First-principles data

[DFT-PBE] hexagonal Cs4SnPI3 (P-6m2), +1.5% uniaxial strain along [0001], other dimensions held: average nearest-neighbor distance = 3.515 Å, minimum first-shell distance around Cs = 3.553 Å, maximum distance from Cs to its first-shell neighbors = 4.365 Å